Simulation summary

Ti2Mo2Se7Te [Pm] by PBEsol+DMFT -> computed energy gap 0.00 eV
Cd4STe3 [Pmm2], chlorine dopant on a tellurium site (site 2 of 2), 1 in 12 by hybrid DFT (HSE06) (remark: doubtful: it includes the strain energy of another functional's geometry) -> substitution energy E_sub 0.58 eV
Ti3AsSe3 [P63/m], (10-10) facet, 8.5 Å film by r²SCAN+SOC -> work function φ 4.48 eV
Y4InSe3 [I4/mmm], (100) facet, 14.5 Å film by DFT (r2SCAN) -> surface formation energy 0.64 J/m^2
Nb5Te4 [I4/m], tungsten dopant on a niobium site (7-fold site), 1 in 15 by optB88-vdW -> DOS near E_F (about ±0.4 eV) 0.647 states/eV per atom
Y6RhZn5 [C2/m], gold dopant on a zinc site (next to 8 Y and 6 Zn), 1 in 15 by DFT (r2SCAN) -> substitution energy E_sub -1.02 eV
Mg3Ni4P4 [C2/m], neutral nickel-on-magnesium antisite defect (6-fold site), 33-atom cell, from the pure elements by r²SCAN+rVV10 -> defect formation enthalpy ΔH_f 1.22 eV
U2Fe2Sn [P4/mbm], (100) facet, 7.2 Å film by DFT-PBEsol -> average nearest-neighbor distance ⟨d_NN⟩ 2.439 Å, film thickness t from the outermost nuclear positions 5.911 Å, separation of the closest pair of atoms 2.264 Å
MnNi2Al3 [P4/mmm] by MACE-MPA-0 (machine-learned potential) (remark: without LO-TO splitting) -> highest phonon wavenumber at q = 0 (without LO–TO splitting) 313 cm-1
BaCaCuBiO5 [P4mm], neutral missing calcium atom, 36-atom cell by optB88-vdW -> DOS near E_F (about ±0.4 eV) 0.241 states/eV per atom
YHfCoAs2 [P63mc], (11-20) surface, 8.0 Å film by DFT (r2SCAN) (remark: doubtful) -> work function φ 3.73 eV
Pb3SSeTe [C2/m] by HISS -> computed minimum direct band gap 0.887 eV
Ba2YbBiO6 [R-3], neutral Ba vacancy, 30-atom cell by DFT-PBEsol -> DOS near E_F (about ±0.4 eV) 1.379 states/eV per atom
In4AlP2Sb3 [Imm2] by DFT (r2SCAN) -> E_form -0.27 eV per atom
Zr2Ti2CN3 [R3m] by DFT-PBEsol -> volume 10.8 Å^3/atom
MoIr3 [P63/mmc], Ni substituting for Ir, 1 in 18 by r²SCAN+rVV10 (remark: doubtful: it includes the strain energy of another functional's geometry) -> substitution energy E_sub 0.60 eV